SnZn3O4 (P3m1) / BLYP (remark: doubtful: the gap is so narrow that the bands may be crossed or inverted) / calculated Eg (direct): 0.613 eV
Au3Cu5Sb8 (P-3m1), -2% biaxial strain parallel to (0001) / DFT (r2SCAN) / cell volume per atom: 20.5 A^3/atom